Calculated properties

formula	space group	case	theory	remark	result
Ba5Cd6	P-6m2	-	PBEsol	-	D(E) averaged from about 0.4 eV below to about 0.4 eV above E_F 0.876 states/eV per atom
LaAg2Sn	P6_3/mmc	Pb incorporated on the Sn sublattice (Pb_Sn), 1 out of 8	r²SCAN+SOC	-	D(E) averaged from about 0.4 eV below to about 0.4 eV above E_F 0.578 states/eV per atom
BaAu2In	R-3m	-	vdW-DF-cx	-	D(E) averaged from about 0.4 eV below to about 0.4 eV above E_F 0.531 states/eV per atom
Ca2Mg5As3N2	I4/mmm	neutral C interstitial defect (C_i), supercell of 24 atoms	SG4	-	D(E) averaged from about 0.4 eV below to about 0.4 eV above E_F 0.038 states/eV per atom
CrB-type MnB	-	Rh incorporated on the Mn sublattice (Rh_Mn), 1 out of 12	PBEsol	-	D(E) averaged from about 0.4 eV below to about 0.4 eV above E_F 0.623 states/eV per atom; spin polarization ratio near the Fermi energy 17.23 %; total spin magnetic moment of the cell 18.3 μB; maximum local spin moment 1.850 μB
CaFe4Al8	C2/m	neutral B interstitial defect (B_i), supercell of 26 atoms	LDA	-	D(E) averaged from about 0.4 eV below to about 0.4 eV above E_F 0.551 states/eV per atom; spin polarization ratio near the Fermi energy -32.25 %; total spin magnetic moment of the cell 10.84 μB; maximum local spin moment 1.535 μB
Sr2Pt4Ga3Sn	P-4m2	neutral Sn-on-Pt antisite defect (Sn_Pt) (site 3 of 3), supercell of 30 atoms	r2SCAN	-	D(E) averaged from about 0.4 eV below to about 0.4 eV above E_F 0.392 states/eV per atom
Mg4Rh2PtAu	R-3m	neutral Rh vacancy (V_Rh), supercell of 32 atoms	PBEsol	-	D(E) averaged from about 0.4 eV below to about 0.4 eV above E_F 0.314 states/eV per atom
PtSeTe	P3m1	neutral Te vacancy (site 4 of 4), 36-atom cell	r²SCAN+rVV10	-	D(E) averaged from about 0.4 eV below to about 0.4 eV above E_F 0.340 states/eV per atom
Y3Mn2Ge7	Cmmm	Si incorporated on the Ge sublattice (Si_Ge) (site 2 of 4), x_Si = 14.3%	optB88-vdW	-	D(E) averaged from about 0.4 eV below to about 0.4 eV above E_F 0.594 states/eV per atom
CuCd6InO8	P-42m	Na incorporated on the Cd sublattice (Na_Cd) (site 3 of 3), 1 out of 12	PBEsol	-	D(E) averaged from about 0.4 eV below to about 0.4 eV above E_F 0.292 states/eV per atom; spin polarization ratio near the Fermi energy -49.03 %; total spin magnetic moment of the cell 1.34 μB; maximum local spin moment 0.432 μB
MgGa12	Im-3	-	r2SCAN	-	D(E) averaged from about 0.4 eV below to about 0.4 eV above E_F 0.362 states/eV per atom
AlGeTe3	-	sheet	PBEsol	-	D(E) averaged from about 0.4 eV below to about 0.4 eV above E_F 0.383 states/eV per atom
Ti2TaAg3Al6	I4mm	-	HSE06	-	D(E) averaged from about 0.4 eV below to about 0.4 eV above E_F 0.432 states/eV per atom
InB4Sb5	Cm	Si substituting for B (site 2 of 2), 1 in 12	PBEsol	-	D(E) averaged from about 0.4 eV below to about 0.4 eV above E_F 0.206 states/eV per atom
Rh2NiInB	P4/mmm	-	WC	doubtful: the average over energy may be far from the value at the Fermi level itself, and can even change the other way	D(E) averaged from about 0.4 eV below to about 0.4 eV above E_F 0.398 states/eV per atom
Zr2TaGe2	P4/mbm	-	optB88-vdW	-	D(E) averaged from about 0.4 eV below to about 0.4 eV above E_F 0.513 states/eV per atom
HfPdSi	P2_1/m	Ga incorporated on the Si sublattice (Ga_Si) (next to 4 Hf and 5 Pd), 1 out of 12	BEEF-vdW	-	D(E) averaged from about 0.4 eV below to about 0.4 eV above E_F 0.330 states/eV per atom
Pt2Al3	P-3m1	Zn incorporated on the Pt sublattice (Zn_Pt), x_Zn = 3.57%	r²SCAN+SOC	-	D(E) averaged from about 0.4 eV below to about 0.4 eV above E_F 0.168 states/eV per atom
Fe2CrCSn	P4/mmm	neutral Fe-on-Cr antisite defect (Fe_Cr), supercell of 30 atoms	PBEsol	doubtful	D(E) averaged from about 0.4 eV below to about 0.4 eV above E_F 0.958 states/eV per atom; spin polarization ratio near the Fermi energy -15.75 %; total spin magnetic moment of the cell 13.06 μB; maximum local spin moment 1.103 μB
Hf5Ga2Sb	Fmmm	-	r²SCAN+SOC	-	D(E) averaged from about 0.4 eV below to about 0.4 eV above E_F 0.925 states/eV per atom
ScTiAl6	P4/mmm	neutral Al vacancy (V_Al) (next to 8 Al, 2 Sc and 2 Ti), supercell of 32 atoms	HSE12s	-	D(E) averaged from about 0.4 eV below to about 0.4 eV above E_F 0.300 states/eV per atom
ZrNi2Si2	I4/mmm	Ta incorporated on the Zr sublattice (Ta_Zr), 1 out of 5	r2SCAN	-	D(E) averaged from about 0.4 eV below to about 0.4 eV above E_F 0.570 states/eV per atom
Mn5Si3-type Zr5Si3	-	Co incorporated on the Si sublattice (Co_Si), 1 out of 12	HSE03	-	D(E) averaged from about 0.4 eV below to about 0.4 eV above E_F 0.530 states/eV per atom